Calculated properties

Calculations on tetragonal KAgCrO₄ (No. 82) with r²SCAN (remark: doubtful: it relaxed to a cell whose proportions differ from the given one's by over 8%) yield a hole effective mass (harmonic mean over directions) of 4.151 m_e.
With r2SCAN+rVV10, we obtain for Mg2Sn5ZnO8 (P4mm) a hole effective mass (harmonic mean over directions) of 1.498 m_e.
With LMBJ, we obtain for orthorhombic InAlS₂Se (No. 36) (-1.5% biaxial strain in the (010) plane) (remark: doubtful) a hole effective mass (harmonic mean over directions) of 1.135 m_e.
With revTPSS, we obtain for orthorhombic SrPtH₄ (No. 71) (+3.38% shear strain between [001] and [100]) a hole effective mass (harmonic mean over directions) of 0.477 m_e, a strain-induced change in total energy of 0.607 meV/atom and a shear stress component of 0.478 GPa.
Calculations on trigonal Li₃AgY₄Se₈ (No. 164) with LDA yield a hole effective mass (harmonic mean over directions) of 0.328 m_e.
With r²SCAN, we obtain for trigonal CaSn₂Te₃ (No. 164) (+1% biaxial strain in the (0001) plane) a hole effective mass (harmonic mean over directions) of 0.136 m_e, a strain-induced change in total energy of 1.282 meV/atom and a direction-averaged in-plane stress σ_ip (positive for tension) of 0.637 GPa.
Calculations on Cd4GeSiO8 (P2/m) with GLLB-SC (remark: doubtful) yield a hole effective mass (harmonic mean over directions) of 2.099 m_e.
Calculations on HP1-silicon disulfide (No. 14) (+1.2% shear strain between [010] and [100]) with r2SCAN+rVV10 yield a hole effective mass (harmonic mean over directions) of 1.627 m_e.
Calculations on rhombohedral InAlO₃ (No. 161) with rev-vdW-DF2 yield a hole effective mass (harmonic mean over directions) of 2.687 m_e.
Calculations on tetragonal Ba₂TiO₃F₂ (No. 129) with r²SCAN yield a hole effective mass (harmonic mean over directions) of 1.568 m_e.
Calculations on Cd3Zn3S2Se4 (P3m1) with TASK yield a hole effective mass (harmonic mean over directions) of 0.474 m_e.
With WC, we obtain for tetragonal Ag₂MgSiO₄ (No. 82) (remark: doubtful) a hole effective mass (harmonic mean over directions) of 2.272 m_e.
With MN15-L, we obtain for Mg4CdHgTe6 (P1) a hole effective mass (harmonic mean over directions) of 0.387 m_e.
With r2SCAN+D3(BJ), we obtain for C10H4Cl2N2S (P-1) (at 6 GPa) (remark: doubtful) a hole effective mass (harmonic mean over directions) of 0.895 m_e.
Calculations on BaSrSbI (R3m) with TASK yield a hole effective mass (harmonic mean over directions) of 0.911 m_e.
With r²SCAN, we obtain for monoclinic Al₅N₃As₂ (No. 5) (remark: doubtful) a hole effective mass (harmonic mean over directions) of 1.393 m_e.